DFT results

## Cu3Au(111) on a baddeleyite-structured zirconia(001) substrate
r2SCAN+rVV10 results
vertical distance across the interface: 1.94 angstrom

## Bi2Al4O9(100)/lanthanum copper oxyselenide (102)
r2SCAN+rVV10 results
work of separation: 0.49 J/m²
minimum atom–atom distance between film and substrate: 2.07 angstrom
interface dipole potential step ΔV: -1.21 eV

## YRh/AlGaN2(0001) metal-semiconductor junction
r2SCAN results
γ_int: 0.86 J/m²

## aluminum niobate (001)/GST(0001)
r2SCAN+rVV10 results
work of separation: 0.26 J/m²
minimum atom–atom distance between film and substrate: 3.35 angstrom
interface dipole potential step ΔV: 0.25 eV